Simulation summary

bare Mo(110) vs. hydroxylated monoclinic ZrO2(-111) (4.5 bridging OH nm⁻²), initial uptake of MoO2Cl2 after the inhibitor acetylacetone (enol) (100 Pa; a full layer wherever it stays), precursor partial pressure 10 Pa
functional: transition-state theory on r2SCAN+rVV10 (no better than guessing on published processes)
remark: this method missed its lab check on sticking probabilities; first steps on ideal surfaces, not a film's selectivity; the limits are for a further step that takes 1 s or no time; this approach missed its lab check on selectivity; uptake on Mo(110) is rough; uptake on ZrO2 may be too low
lower limit of log10 of the uptake rate on Mo(110) over that on ZrO2 (550 °C): 2.0
upper limit of log10 of the uptake rate on Mo(110) over that on ZrO2 (550 °C): 4.5